Calculated properties

Compound	Symmetry	Method	Shear modulus [GPa]	Young's modulus [GPa]
rhombohedral U4Co3Ni	R3m, no. 160	DFT (r2SCAN)	118	291